With r2SCAN+rVV10, we obtain for the reaction Se-Se + H2 → Se-H + H-Se of one molecule with one Se-Se bond in vitreous As$_{2}$Se$_{3}$ (at one 2.37 Å bond picked for a low transition state, with the attacked Se bonded to 1 Se and 1 As, and the leaving Se to 1 Se and 1 As at an angle of 86° to the bond, at the transition state) (remark: a learned potential made the glass; other bonds change too) an atoms-in-molecules (AIM) charge on the Se undergoing attack of -0.08 e, an AIM charge on the departing selenium atom of -0.29 e, a QTAIM charge of the molecule's attacking H atom of -0.11 e and a Bader charge of the transferred hydrogen of 0.13 e.